First-principles data

formula & system & theory & remark & energy above the lowest structure found for this film [meV per cation] \\
\hline
freestanding (111)-oriented Hf$_{0.5}$Zr$_{0.5}$O$_{2}$ thin film 5 cation layers thick, cut from the ferroelectric orthorhombic Pca2_1 phase & P ∥ c, alternating Hf/Zr planes, 1 O_ads (peroxo) per face per 45 Å² & r2SCAN+rVV10 & not checked against measurements; includes the effect of the field from its faces' net charge; it may have no barrier to the lower form; only metastable & 5 \\
freestanding (101)-oriented ZrO$_{2}$ thin film 8 cation layers thick, cut from the ferroelectric orthorhombic Pca2_1 phase & polar c axis, coverage of 1 H$_{2}$O per 37 Å² on each face & r2SCAN+rVV10 & not checked against measurements; includes the effect of the field from its faces' net charge; it may have no barrier to the lower form; only metastable & 56 \\